DFT results

CoAsS (space group Pmn2₁, orthorhombic), (010) surface, 4.5 Å thick film | GGA-PBEsol | electronic density of states near the Fermi level (within about 0.2 eV): 0.552 states/eV per atom
MgZrNi₂ (space group Amm2, orthorhombic) | r²SCAN+rVV10 | electronic density of states near the Fermi level (within about 0.2 eV): 0.647 states/eV per atom | Fermi velocity averaged over the Fermi surface: 3.303 10⁵ m/s
BaAg₃In (space group I4mm, tetragonal), (100) surface, 7.5 Å thick film | r²SCAN+SOC | electronic density of states near the Fermi level (within about 0.2 eV): 0.576 states/eV per atom
La₅NS₄ (space group R3̄m, rhombohedral), (112̄0) surface, 4.0 Å thick film | r²SCAN | electronic density of states near the Fermi level (within about 0.2 eV): 0.919 states/eV per atom